| Crystal | Case | Theory | Remark | Result |
|---|---|---|---|---|
| ZrHI3 on Al-terminated ZrAl3(110) with the ZrAl₃-type (D0₂₃) structure | - | RPBE//rev-vdW-DF2 | the same calculation in rev-vdW-DF2 missed its lab check | formation energy, ΔE_form, using solid Zr, HI gas and H2 gas as references -5.38 eV |
| interstitial H near the interface of SiO2 on the polar faces of GaN | 1.8 Å into the amorphous SiO2 from interface 1, the Ga face, (0001), of GaN against SiO2, bonded to 1 O at charge +1, bonded to 1 Ga at charge -1, Fermi level at the VBM of GaN, against H2 molecules | HSE06 | one site in one model; not checked against measurements | formation energy (q = +1) -2.58 eV; formation energy (q = -1) 2.50 eV |
| substitutional C on the Si site near the SiO2/4H-SiC(11-20) interface | 2.3 Å into the 4H-SiC from interface 1, at a site bonded to 4 C, Fermi level at the VBM of 4H-SiC, against graphite and Si | HISS | one site in one model; not checked against measurements | formation energy (q = +1) 3.88 eV; formation energy (q = 0) 3.88 eV |
| Ir(cyclo[CH2CHCHCHCHCH])(C2H5C5H4) adsorbed on Ir(100) | - | r²SCAN+rVV10//rev-vdW-DF2 | the same calculation in rev-vdW-DF2 missed its lab check; an adsorbate's ring lies on the surface, and has nearly left its metal | formation energy, ΔE_form, using solid Ir, CH4 gas and H2 gas as references 10.26 eV |